{"compound": "BN", "space_group": "#194", "system": "carriers: holes", "method": "PBEsol, with HSE06's band energies", "percentage of hole resistivity due to acoustic phonon scattering (rounded to the nearest 5%) [%]": 45, "HSE06 valence-band density-of-states mass [mₑ]": 7.40}
{"compound": "LaDyTi2O5S2", "space_group": "Cmmm", "method": "r2SCAN meta-GGA", "theoretical density [g cm⁻³]": 5.27, "energy relative to competing phases [meV/atom]": 12}
{"compound": "CrRh3", "space_group": "#194", "system": "double counting: fixed, bands: r2scan, kelvin: 600", "method": "r2SCAN+DMFT at 600 K with a fixed double counting", "remark": "with mostly assumed scattering", "electronic contribution to the thermal conductivity of the paramagnetic phase at 600 K (DMFT) [W m⁻¹ K⁻¹]": 46.7}
{"compound": "TaCrB2", "space_group": "Amm2", "method": "DFT (PBEsol)", "theoretical density [g cm⁻³]": 10.88, "energy relative to competing phases [meV/atom]": 85, "density of states at the Fermi level [per eV per atom]": 0.56}
{"compound": "C3Mg2MnN6", "space_group": "#164", "system": "temperature: 300", "method": "Boltzmann equation in PET-OMat, on a structure that the potential relaxed and DFT didn't", "proportion of lattice thermal conductivity due to interband phonon tunnelling at room temperature (Boltzmann transport, machine-learned interatomic potential) [%]": 9.00, "relative weight of the four-phonon channel in the scattering of phonons that carry heat, from MLIP-based Boltzmann transport at room temperature [%]": 24.0, "phonon mean free path at 50% cumulative lattice thermal conductivity at room temperature (BTE, machine-learning potential) [nm]": 11.4, "κ_lat (a axis, 300 K, MLIP-BTE) [W m⁻¹ K⁻¹]": 9.28, "κ_lat along the b axis at room temperature from the phonon Boltzmann equation with a machine-learned potential [W m⁻¹ K⁻¹]": 9.28, "c-axis κ_lat at room temperature from Boltzmann transport with a machine-learned force field [W m⁻¹ K⁻¹]": 6.65}
{"compound": "(310)-oriented AsSe3Tl3 surface", "space_group": "#198", "method": "r2SCAN+rVV10", "remark": "perhaps lowered by a distortion", "γ_surf [J/m²]": 0.37}
{"compound": "Sr2Pb2CePrCu3O10", "space_group": "Cm", "method": "r2SCAN+U", "G [GPa]": 46, "modulus of elasticity [GPa]": 121}
{"compound": "Cu3GeS4", "space_group": "#31", "method": "r2SCAN+rVV10", "G [GPa]": 33, "modulus of elasticity [GPa]": 89}
{"compound": "C2MnO6Sr", "space_group": "#2", "method": "r2SCAN+U", "remark": "without LO-TO splitting", "maximum zone-center phonon frequency (no LO-TO splitting) [cm⁻¹]": 1536}
{"compound": "BaS8Sn7", "space_group": "#8", "method": "r2SCAN+rVV10", "K_0 [GPa]": 33}
{"compound": "Rb2Mo3O9(SeO3)", "space_group": "P31c", "method": "r2SCAN meta-GGA", "volume [Å³ per atom]": 15.5}
{"compound": "CuNa2O2", "space_group": "#71", "method": "r2SCAN+U", "site magnetic moment (max.) [μB]": 0.63, "magnetization [T]": 0.00, "energy of the lowest non-ferromagnetic order relative to the ferromagnetic state [meV per magnetic atom]": -7}
{"compound": "Bi2Na3Sn", "space_group": "#63", "method": "r2SCAN meta-GGA", "volume [Å³ per atom]": 27.5}
{"compound": "V2Mo", "space_group": "P-3m1", "system": "(11-20) surface", "method": "r2SCAN meta-GGA", "work function φ [eV]": 4.66}
{"compound": "Ca2PbSrTe4", "space_group": "#123", "method": "HSE06 hybrid DFT", "computed band-gap energy [eV]": 1.71}
{"compound": "L21 AgAuZn2", "method": "r2SCAN meta-GGA", "magnetization M [μB/atom]": 0.00}
{"compound": "Bi6Cd", "space_group": "#148", "method": "r2SCAN+rVV10", "K_0 [GPa]": 44}
{"compound": "AgCu3Mg4Sb4", "space_group": "#120", "method": "HSE06 hybrid DFT", "computed minimum direct band gap [eV]": 0.94}
{"compound": "Sr2AgInAs2H2", "space_group": "P-4m2", "method": "r2SCAN meta-GGA", "K_0 [GPa]": 46}
{"compound": "BCr2Ga", "space_group": "#194", "method": "r2SCAN meta-GGA", "computed band-gap energy [eV]": 0.00}
{"compound": "In3Ge(PF6)3ClF", "space_group": "P1", "method": "r2SCAN meta-GGA", "theoretical density [g cm⁻³]": 3.31, "energy relative to competing phases [meV/atom]": 58, "cohesive energy E_c [eV/atom]": 3.94}
{"compound": "Sc3SeSi2", "space_group": "#59", "method": "r2SCAN meta-GGA", "G [GPa]": 66, "modulus of elasticity [GPa]": 161}
{"compound": "TaW2Si6", "space_group": "C222", "method": "r2SCAN, with independent particles", "optical constant k of the film at 365 nm": 2.34, "thin-film refractive index (n) at λ = 365 nm": 3.97}
{"compound": "AgLuMgTe3", "space_group": "#156", "method": "r2SCAN meta-GGA", "volume [Å³ per atom]": 32.2}
{"compound": "Ag2LaNbO9Ti2", "space_group": "#69", "method": "r2SCANh", "electronic dielectric constant": 5.96, "min. optical phonon freq. (Γ point) [cm⁻¹]": -148, "max. Gamma-point phonon frequency (incl. LO/TO splitting) [cm⁻¹]": 942}
{"compound": "Ca3Cu2P4Zn2", "space_group": "#164", "method": "r2SCAN meta-GGA", "magnetization M [μB/atom]": 0.00}
{"compound": "BaCuInS3", "space_group": "#63", "method": "r2SCAN with the gap of HSE06, with independent particles", "optical constant k of the film at 193 nm": 1.66, "thin-film refractive index (n) at λ = 193 nm": 2.65}
{"compound": "HfO", "space_group": "#189", "system": "compare: mixture", "method": "PBEsol against the same mixture relaxed again", "E(compound) − E(competing-phase mixture) in PBEsol [meV/atom]": 28}
{"compound": "Cs7Li4O16Ta4Tl", "space_group": "#1", "method": "r2SCANh", "volume [Å³ per atom]": 20.3}
{"compound": "K2O7PdV2", "space_group": "#15", "method": "r2SCAN meta-GGA", "volume [Å³ per atom]": 15.9}
{"compound": "NbCu3", "space_group": "Cmcm", "method": "r2SCAN meta-GGA", "G [GPa]": 72, "modulus of elasticity [GPa]": 190}
{"compound": "Hg2W3MoSe6S2", "space_group": "P-3m1", "method": "r2SCAN+rVV10", "theoretical density [g cm⁻³]": 8.95, "energy relative to competing phases [meV/atom]": 11, "cohesive energy E_c [eV/atom]": 4.52}